Simulation summary

r²SCAN predicts that Na2Cd2TeO6 (C2/m) has a ΔEf of -1.47 eV per atom.
r²SCAN gives Sc3ON2 (Immm) a ΔEf of -2.60 eV per atom.
r²SCAN predicts that MnCo3Ga2 (P-3m1) has a ΔEf of -0.22 eV per atom.
r²SCAN predicts that Sr3Lu(BO3)3 (R-3) has a ΔEf of -3.18 eV per atom.
r²SCAN predicts that TiFeGe2 (P4/nmm) has a ΔEf of -0.35 eV per atom.
r²SCAN gives La4Rh3 (R-3m) a ΔEf of -0.65 eV per atom.
r²SCAN+rVV10 gives BaZnBi2 (P4/nmm) a ΔEf of -0.62 eV per atom.
r²SCAN predicts that TiVCu4Zn2 (P4/mmm) has a ΔEf of -0.07 eV per atom.
r²SCAN gives Y2NiRuAl4 (Amm2) a ΔEf of -0.66 eV per atom.
r²SCAN gives Al (aluminium) (P-62m) a ΔEf of 0.07 eV per atom.
r²SCAN gives LiCeU2Se4 (P2/m) a ΔEf of -1.68 eV per atom.
r²SCAN gives Tm6SbO12 (R-3) a ΔEf of -3.49 eV per atom.
r²SCAN predicts that MgRh4Si6 (I-42m) has a ΔEf of -0.60 eV per atom.
r²SCAN+U+rVV10 gives Cs3NiCl5 (C2/m) a ΔEf of -1.86 eV per atom.
r²SCAN predicts that Sr2Zn (Pnma) has a ΔEf of -0.09 eV per atom.
r²SCAN gives Ta5Mn (P4/mmm) a ΔEf of 0.00 eV per atom.
r²SCAN+rVV10 predicts that C4H4CoN2O10V4 (P21/m) has a ΔEf of -1.45 eV per atom.
r²SCAN gives Cu5Al6 (Immm) a ΔEf of -0.18 eV per atom.
r²SCAN predicts that Ti (titanium) (P63/mmc) has a ΔEf of 0.06 eV per atom.
r²SCAN predicts that La8RhZn2 (C2/m) has a ΔEf of -0.27 eV per atom.
r²SCAN+rVV10 predicts that ThCl4 (I41/a) has a ΔEf of -2.59 eV per atom. When it is measured, the formation enthalpy is -1186.8 kJ/mol (tetragonal, 298 K).
r²SCAN gives RuPtAg (P4/nmm) a ΔEf of -0.01 eV per atom.
r²SCAN+rVV10 gives C14H10N2O4PtS4 (P-1) a ΔEf of -0.23 eV per atom.
r²SCAN+rVV10 predicts that FrK2Ag3As2 (R-3m) has a ΔEf of -0.43 eV per atom.